Simulation summary

Within PET-MAD-S 1.6 (machine-learned potential), Ta<sub>4</sub>Ir in I4/m is found to have a heat of formation of -0.27 eV per atom.
The (100) face of LaIr<sub>2</sub>GaGe in P4/nmm (6.3 Å thick layer) was studied in r2SCAN, where its vacuum work function equals 3.92 eV.
Within HSE06, the (10-11) face of trigonal Li<sub>2</sub>ZrF<sub>6</sub> (6.3 Å thick layer) is found to have a calculated bandgap of 9.06 eV.
Within PBEsol+DMFT, aluminum on the cobalt site (Al<sub>Co</sub>) in B2 CoGa (on 1 of 16 sublattice sites) is found to have a largest persistent d-electron local moment in the paramagnet of 0.288 Bohr magnetons and a largest instantaneous d-shell magnetic moment of 1.388 Bohr magnetons.
N substituting for Ge (next to 2 Ge and 2 Si) in Sn2SiGe3 in Pmm2 (1 in 12) was studied in PBEsol (remark: doubtful), where its substitutional energy equals 1.33 eV.
Within SCAN, iodine on the sulfur site (I<sub>S</sub>) in La<sub>3</sub>Se<sub>2</sub>S in P-3m1 (on 1 of 4 sublattice sites) is found to have a density of states N(E) averaged over approximately E<sub>F</sub> ± 0.4 eV of 0.567 states/eV per atom.
Br substituting for Te (site 10 of 10) in Ge2Bi2Te5 in P1 (1 in 20) was studied in r2SCAN, where its calculated maximum bandgap in the neighbourhood of the Fermi energy equals 0.354 eV and its calculated occupied-unoccupied gap equals 0.000 eV.
V<sub>7</sub>Co<sub>6</sub> in R-3m was studied in PBEsol, where its lowest zone-centre optic mode frequency (negative when imaginary) equals 106.1 cm⁻¹.
A neutral oxygen vacancy (V<sub>O</sub>) in CuCrO<sub>2</sub> in Cmcm (32-atom host supercell, chemical potentials taken from the elemental phases) was studied in r2SCAN, where its ΔE<sub>f</sub> equals 5.12 eV.
Within HSEsol, Ba<sub>2</sub>AgIn<sub>7</sub> in P-4m2 is found to have a density of states N(E) averaged over approximately E<sub>F</sub> ± 0.4 eV of 0.326 states/eV per atom.
Manganese on the iron site (Mn<sub>Fe</sub>) in ZrFe<sub>4</sub>Au in F-43m (on 1 of 16 sublattice sites) was studied in PBEsol, where its density of states N(E) averaged over approximately E<sub>F</sub> ± 0.4 eV equals 0.958 states/eV per atom, its spin polarization near E<sub>F</sub> equals -30.13 %, its net spin magnetic moment per cell equals 29.63 Bohr magnetons and its largest local magnetic moment (spin contribution) equals 2.030 Bohr magnetons.
Hafnium on the titanium site (Hf<sub>Ti</sub>) (site 2 of 2) in Ba<sub>2</sub>LaTi<sub>3</sub>O<sub>9</sub> in P2/m (on 1 of 6 sublattice sites) was studied in PBEsol, where its substitutional energy equals -0.33 eV.
Aluminum on the gallium site (Al<sub>Ga</sub>) (site 1 of 3) in InGa<sub>5</sub>P<sub>6</sub> in Pmm2 (3.33% Al substitution) was studied in HSE06, where its calculated maximum bandgap in the neighbourhood of the Fermi energy equals 2.163 eV and its calculated occupied-unoccupied gap equals 2.163 eV.
The (100) surface of Hf2TiCrN4 in I-4m2 (10.9 Å film) was studied in r2SCAN (remark: doubtful), where its calculated bandgap equals 0.00 eV.
Within r2SCAN, PdAl4Si in I41/amd is found to have a density of states N(E) averaged over approximately E<sub>F</sub> ± 0.4 eV of 0.250 states/eV per atom.
Within rev-vdW-DF2, TiSnPtSe<sub>6</sub> in P312 is found to have a volume of 23.9 Å³ per atom.